Calculations on SrGeSe2 (Pmn21) with r2SCAN + SOC yield an energy separation of the spin-split valence bands of 83 meV and a spin splitting of the conduction band of 49 meV. With r2SCAN+rVV10, we obtain for CaLa2Se3 (#164) a shear modulus of elasticity of 36.0 GPa, an elastic modulus of 91.3 GPa, a Poisson's ratio (μ) of 0.27, a calculated density of 5.60 g/cm³, an inverse volume compressibility of 65.6 GPa and an A^U of 1.7. Calculations on ordered Cs2Te0.5S0.5 (#123) with r2SCAN+rVV10 yield a shortest Cs–S bond length of 3.56 Å and a shortest Cs–Te bond length of 3.77 Å. With r2SCAN+rVV10, we obtain for Ca2LaYSe4 (#10) a formation energy from the elements of -2.2 eV/atom.